Simulation summary

hexagonal AsC2SeTi4 in P-6m2, hexagonal was studied in DFT (LDA), where its DOS near EF (about ±0.4 eV) equals 0.490 states/eV per atom.
The (110) surface of CsCl-type NpAs in Pm-3m (12.1 Å film) was studied in MS-PBEl, where its net magnetization equals 2.02 μB per atom.
ellisite (AsS3Tl3) was studied in HSE06@PBE, where its calculated electronic band gap equals 1.65 eV.
Within DFT-HSE06, the (110) surface of Mg5Pd4Sn in P4/mmm (6.6 Å film) is found to have a work function φ of 4.08 eV.